DFT results

| crystal | space group | case | lab value | functional | result |
|---|---|---|---|---|---|
| Ag2Cu3Al2 | No. 12 | - | - | optB88-vdW | theoretical band-gap energy 0.00 eV |
| LaTiIr2Ga | I-4m2 | - | - | PBEsol | incompressibility 147 GPa |
| AgZnNO4 | No. 82 | - | - | HSE06 | formation energy per atom -0.34 eV per atom |
| zinc-blende MgTe | - | - | - | r2SCAN | average lattice thermal conductivity at room temperature 18.70 W/(m·K); mean κ_lat of the monoisotopic crystal at room temperature 19.83 W/(m·K) |
| hcp Sc | P63/mmc | - | resistivity = 55 μΩ cm (α, 298 K) | r2SCAN | resistivity ρ at 300 K 56.9 μΩ cm |
| CdHgZnS3 | No. 8 | - | - | r2SCAN | mass density 5.600 g cm⁻³; mean distance to the closest neighbouring atom 2.407 Å; cell parameter a 13.43 Å; cell parameter along the b axis 4.022 Å; lattice constant c 5.764 Å; conventional unit cell angle β 115.3 ° |
| CuAu-ordered CuInS2 | No. 115 | +1% biaxial strain parallel to (001), zero out-of-plane strain | unstrained CuInS2 (chalcopyrite, I-42d): band gap = 1.53 eV (300 K) | HISS | theoretical minimum direct band gap 1.750 eV; strain energy 2.140 meV per atom; avg. in-plane stress (+ = tension) 1.578 GPa |
| Cd2Hg2SSe2Te | No. 38 | - | - | PBEsol | lowest Γ-point phonon frequency excluding acoustic modes (imaginary reported as negative) 16.64 cm-1 |
| KNaAg2Se2 | P-3m1 | - | - | PBEsol | formation energy per atom -0.62 eV per atom |
| Sc2GaAlN4 | No. 156 | - | - | HSE12s | theoretical minimum direct band gap 4.100 eV |
| In3Ga2Al2P7 | No. 119 | - | - | HSE06 | theoretical minimum direct band gap 2.104 eV |
| AuPO4 | No. 15 | - | - | r2SCAN | theoretical band-gap energy 2.16 eV |